[r²SCAN+rVV10] bare (110) face of tungsten, HfCl4 adsorbed on a full inhibitor layer of (dimethylamino)trimethylsilane (bound by SiMe3(NMe2) → SiC5H14N* + ½ H2; 2.0 per nm²), 1.48 nm² supercell (remark: not checked against measurements; it binds more strongly between the inhibitors): molecular adsorption energy (negative if bound) = -0.39 eV
[hybrid DFT (HSE06)] wurtzite-type GaN with calcium substituted on 8.33% and zirconium on 8.33% of the cation sites, cell and ions relaxed to zero stress, single Ga₄₀Ca₄Zr₄N₄₈ SQS cell (remark: not checked against measurements): lattice constant a = 3.274 Å, lattice constant c = 5.231 Å
[r²SCAN+rVV10//rev-vdW-DF2] the reaction Ta(NH2)Br2* → TaBr2* + NH2* on N-terminated ε-TaN(10-11) (remark: this method puts whole depositions too far uphill): reaction energy (each species adsorbed separately) = -0.27 eV
[r²SCAN + Landauer transport] Σ51 (551)[1-10] symmetric tilt grain boundary in rock-salt TaC (remark: this method missed its lab check on pure metals' clean boundaries; may not be converged): specific resistance = 0.891 fΩ m², mean electron reflection probability = 49.3 %, Landauer conductance per area = 0.5536 ×10¹⁵ S/m²
[r²SCAN+rVV10] amorphous SiO₂ with 4.1 OH groups per square nanometer, reaction O-H* + O-TaCl4* → (O)2TaCl3* + HCl (later ligand exchange; following O-H* + TaCl5 → O-TaCl4* + HCl; the grafted Ta is bonded to one O and one OH of the surface), 1.45 nm² surface cell (remark: one patch of a glass that a learned potential made): zero-point correction to the reaction energy (to the separated products) = -0.17 eV
[r²SCAN+rVV10] Ge(100)-(2×1), with one F on each dimer atom, etch step (*Ge)2GeF2 + HF(g) → (*Ge)GeF3 + *GeH (HF breaking the Ge-Ge back bond; once the site has reacted with 1 F2), 1.28 nm² cell: zero-point correction to the activation barrier (from the adsorbed state) = -0.04 eV, zero-point correction to the transition-state energy (relative to the separated reactants) = 0.03 eV, zero-point correction to the adsorption energy before reaction = 0.07 eV, zero-point correction to the reaction energy (from the separated reactants to the product) = 0.01 eV
[PBE0-D3(BJ)/SMD//B3LYP-D4] aqueous cleavage of the Si-N bond of Si(NH2)3-NH2 (a cluster model of silicon nitride) by HO2⁻ (keeping its O-O bond), 3 extra explicit H2O, [etchant] = 1 M, associative pathway (remark: this method missed its lab check; the change with temperature is unreliable; ωB97M-V's Si-N barriers are far below those from measured etch rates): log10 of the Eyring rate per bond in s⁻¹ (80 °C, 1 mol/L of etchant) = 4.1
[r²SCAN+rVV10] amorphous GeS2, reaction Ge-S + HF → Ge-F + H-S of one molecule with one Ge-S bond, at one 2.23 Å bond picked as typical, with the attacked Ge bonded to 4 S, and the leaving S to 2 Ge at an angle of 109° to the bond, with the molecule beside it, before it reacts (remark: a learned potential made the glass): distance from the attacked Ge to the leaving S = 2.25 Å, distance from the attacked Ge to the molecule's F = 4.49 Å, distance from the molecule's F to the transferred H = 0.95 Å, distance from the leaving S to the transferred H = 2.16 Å
[r²SCAN-D4//ωB97X-D3(BJ)] electron-induced heterolytic cleavage WO₂H → W(O)H⁺ + O⁻ in the gas phase (remark: not checked against measurements): thermochemical threshold energy at 0 K = 14.01 eV
[ωB97M-V//ωB97X-D3(BJ)] gas-phase dissociation GeH2(SMe2)⁺ → GeH(SMe2) + H⁺ (remark: not checked against measurements): dissociation energy at 0 K = 9.19 eV
[PBEsol ΔSCF on r²SCAN geometries] alpha-Al2O3 [R-3c], Se on O's site, charge 0, atom: Al with 5 O at 1.77 to 2.12 Å and 1 Se at 2.15 Å, 2.2 Å from the defect (remark: such values missed their lab check, which had only other elements): core-level Al 2p binding-energy shift (relative to the perfect crystal) = -0.50 eV
[optB88-vdW//rev-vdW-DF2] reaction Ti(N(CH3)2)2Cl2(g) + 4 Al(CH3)2Cl(g) + 3/2 H2(g) → TiAl(s) + 3 Al(CH3)Cl2(g) + 2 CH3NCH2(g) + 5 CH4(g) (remark: this method missed its lab check, putting depositions too far uphill): electronic reaction energy = 0.47 eV, reaction free energy with each gas at 1 bar (200 °C) = -1.19 eV, reaction free energy with each gas at 1 bar (300 °C) = -1.54 eV, reaction free energy with each gas at 1 bar (400 °C) = -1.88 eV
[a collision-limit estimate on PBE0-D3(BJ)] gas-phase reaction GaPhCl2 → GaCl2 + Ph (remark: not checked against measurements): log10 of an upper bound on the high-pressure rate constant in s⁻¹ (200 °C) = -18.6, log10 of an upper bound on the high-pressure rate constant in s⁻¹ (300 °C) = -11.9, log10 of an upper bound on the high-pressure rate constant in s⁻¹ (400 °C) = -7.2
[HSE06 on r²SCAN geometries] melt-quenched amorphous InGaZnO₄ (quench rate 3 K/ps), O atom (bonded to 1 In, 2 Ga and 1 Zn at 1.86 to 2.56 Å), quenched, defect-free, sample ID 3 (remark: such values missed their lab check; a learned potential made the glass): quadrupole coupling C_Q of ¹⁷O = -3.35 MHz
[DFT (PBEsol)] Fe_6 on clean monoclinic HfO₂(1̄11), lowest-energy structure found, unreacted with the surface (remark: the same calculation in r2SCAN+rVV10 missed its lab check; rests on an intact structure that is metastable against reacting with the surface): binding energy per atom against isolated adatoms (positive if bound) = 1.74 eV, energy to detach one atom as an isolated adatom = 1.96 eV
[ωB97X-D3(BJ)] gaseous AlMe3(NH3), name: amminetrimethylaluminium: zero-point energy = 3.950 eV
[rev-vdW-DF2 with spin-orbit coupling] MoS₂ monolayer on a polar CuGaP₂Se₆ monolayer, cells: 2×2 on 1×1, strained to fit: polar layer, polar-layer dipole: from away (initial) to toward MoS₂ (final) (remark: not checked against measurements): change in the valence band offset (MoS2's edge minus the polar layer's) = -0.222 eV, change in the conduction band offset (MoS2's edge minus the polar layer's) = -0.296 eV, change in the mean electrostatic potential at MoS2's atoms relative to the polar layer's = 0.242 V
[DFT (r2SCAN)] Si dangling bond (backed by three N) with added S near the interface of SiO2 on Si3N4, z = 2.0 Å into amorphous Si₃N₄, with z = 0 at interface 1 (remark: one site in one model; the glass itself may hold the carrier; a lower structure may be missing; the same calculation in HSE06 missed its lab check): transition level above valence band of amorphous Si3N4 (0/-1) = 0.87 eV
[r²SCAN molecular dynamics] AlN (aluminum nitride) [P6₃mc], primary Al recoil, wurtzite phase, primary knock-on atom with 4 N nearest neighbors, 192-atom simulation cell, T = 0 K, initial velocity along [0.91 -0.22 -0.69 -1], 48° from the vector to a nearest neighbor, aimed 0.9 Å wide of the N atom 4.3 Å ahead, one 42.8 eV recoil event: time of the highest potential energy = 48.6 fs, distance of the struck atom from its site (at the highest potential energy) = 3.84 Å, closest Al-Al approach in the cell = 1.62 Å, closest Al-N approach in the cell = 1.44 Å, closest N-N approach in the cell = 2.28 Å
[PBEsol + Boltzmann transport with a constant mean free path] V-phase Sc₂AlSi₂, geometry optimized at the r²SCAN level (remark: the same calculation in r2SCAN missed its lab check): ordinary weak-field Hall coefficient at 295 K (negative if electron-like) (field along a) = 3.56 ×10⁻¹⁰ m³/C, ordinary weak-field Hall coefficient at 295 K (negative if electron-like) (field along c) = -6.41 ×10⁻¹⁰ m³/C, ordinary weak-field Hall coefficient at 295 K (negative if electron-like) (averaged over directions) = 0.238 ×10⁻¹⁰ m³/C
[r²SCAN+rVV10] a free-standing (011) film of 8 cation layers cut from polar orthorhombic (Pca21) ZrO2, polar axis c, with 1 NH3 taken up on each face per 38 Å² cell (remark: not checked against measurements; only metastable; rough): energy of a triplet state above the singlet = 4.1 eV
[ωB97M-V/C-PCM//B3LYP-D4] conversion of Y(OH)₂(OY(OH)₂(H₂O))(H₂O) into YF(OH)₂(H₂O) and Y(OH)₃(H₂O) by reaction with HF in water, 1 mol dm⁻³ in pure water, undissociated forms, no explicit solvent (remark: checked against only a few measurements): Gibbs energy of reaction at 25 °C = -15.6 kJ/mol
[HSE06 ΔSCF on r²SCAN+rVV10 geometries] a-Si₃N₄ with 4.3 NH₂/nm² and 4.3 NH/nm², surface Si atom (bonded to 3 N, and to O of the adsorbate; 1.4 Å below the adsorbate-free surface's top heavy atom) beside reacted MeSO3H (split into CH3O3S (on Si) and H (on N)), surface coverage 0.86 nm⁻² (remark: its lab check passed, but had no case like this; one small patch, and a learned potential made the glass; the surface is metastable, as it has a lower form; other products may be lower): core-level Si 2p3/2 binding energy (from the vacuum level of the adsorbate-free surface, calibrated to one measured line) = 106.35 eV, core-level Si 2p3/2 binding-energy shift (relative to the substrate's own line) = 1.08 eV
[transition-state theory with Eckart tunneling on ωB97M-V//ωB97X-D3(BJ)] the gas-phase reaction Al(CH3CH(CH3)O)(CH3)2 + HOSiH2OSiH2OH → Al(OSiH2OSiH2OH)(CH3CH(CH3)O)(CH3) + CH4, second reactant: a molecular model of a pair of neighbouring silanols; surface modeled: silica (remark: not checked against measurements; a proton relay through the neighboring OH wasn't searched, and can be far lower; overstated, as the saddle lies below the reactants): log10 of the reaction probability per collision (100 °C, high-pressure limit) = -1.2, log10 of the reaction probability per collision (200 °C, high-pressure limit) = -2.7, log10 of the reaction probability per collision (300 °C, high-pressure limit) = -3.7, log10 of the reaction probability per collision (400 °C, high-pressure limit) = -4.4
[CCSD(T)//ωB97X-D3(BJ)] gaseous IrFCl, name: chlorofluoroiridium (remark: not checked against measurements): vertical ionization energy = 10.24 eV, adiabatic ionization energy = 10.21 eV, vertical electron affinity = 2.78 eV, adiabatic electron affinity = 2.86 eV, anion vertical detachment energy = 2.96 eV
[optB88-vdW//rev-vdW-DF2] elementary step HCl* → Cl* + H* on I/Rh(111) (I precoverage 6.0 nm⁻²), surface cell area 1.01 nm² (remark: not checked against measurements): reaction energy (each species adsorbed separately) = -0.60 eV
[ωB97X-D3(BJ)] gaseous HfEtCl, name: chloro(ethyl)hafnium: Hf-C distance (center to ligand) = 2.110 Å, Hf-Cl distance = 2.332 Å, C-Hf-Cl angle = 138 degrees
[PBEsol on HSE06 geometries] diamond cubic Si [Fd-3m], Tc on Si's site, charge +1, spin 1, about Td symmetry, nucleus: Si with 3 Si at 2.36 Å and 1 Tc at 2.42 Å, 2.42 Å from the atom with the most spin, mean of 4 alike (remark: not fully relaxed; another electronic state than HSE06's; not a gapped ground state in this method): net spin on the atom (in its Voronoi cell) = 0.003 electrons
[ωB97X-D3(BJ)] gaseous Ni(PF3)⁻, doublet, anion of: (trifluorophosphine)nickel: zero-point energy = 0.261 eV, lowest harmonic wavenumber = 158 cm-1, highest harmonic wavenumber = 829 cm-1
[DFT (PBEsol)] Ni₆Si₂B [P6̄2m], geometry optimized at the r²SCAN level: ballistic conductance per area (across the (0001) plane) = 0.868 ×10¹⁵ S/m², ballistic conductance per area (across the (10-10) plane) = 0.535 ×10¹⁵ S/m², ballistic conductance per area (across the (11-20) plane) = 0.551 ×10¹⁵ S/m², ballistic conductance per area (across the (10-11) plane) = 0.799 ×10¹⁵ S/m²
[PBE0-D3(BJ)//ωB97X-D3(BJ)] gas-phase ZrF₄ + SiH₄ silylation product complex before separation into Zr(SiH₃)F₃ and HF, multiplicity: singlet (remark: not checked against measurements): enthalpy at 298 K relative to the separated reactants = 172.6 kJ/mol
[ωB97X-D3(BJ)] transition state of the gas-phase oxygen transfer Ru(C6H6) + N2O → RuO(C6H6) + N2, step 2 of the 2-step triplet mechanism: magnitude of the imaginary frequency = 622 cm-1, Ru-N distance (additional bond between the two reactants) = 2.23 Å, Ru-N Mayer bond order (additional bond between the two reactants) = 0.38, total Hirshfeld charge on the first reactant's atoms = 0.36 e, net spin population on the first reactant's atoms = 1.03